Computed values

We ran r2SCAN on Sc4RuCu3 in Im-3m and found that its mean surface energy of the equilibrium shape is 1.53 J/m², its flatness of the equilibrium shape is 1, its elongation of the equilibrium shape is 1, its sphericity of the equilibrium shape is 0.95 and its formation energy of a 5 nm particle is -0.161 eV per atom.
We ran r2SCAN on Rb5YO4 in Pbca, No. 61 and found that its mean surface energy of the equilibrium shape is 0.35 J/m², its share of the equilibrium shape on its main form of face is 62 %, its flatness of the equilibrium shape is 1.2, its elongation of the equilibrium shape is 1.046, its sphericity of the equilibrium shape is 0.92 and its formation energy of a 5 nm particle is -1.734 eV per atom.
We ran r²SCAN+rVV10 on Hf2MoIn in Fm-3m, No. 225 and found that its mean surface energy of the equilibrium shape is 2.211 J/m², its share of the equilibrium shape on its main form of face is 41 %, its flatness of the equilibrium shape is 1, its elongation of the equilibrium shape is 1, its sphericity of the equilibrium shape is 0.97 and its formation energy of a 5 nm particle is 0.166 eV per atom.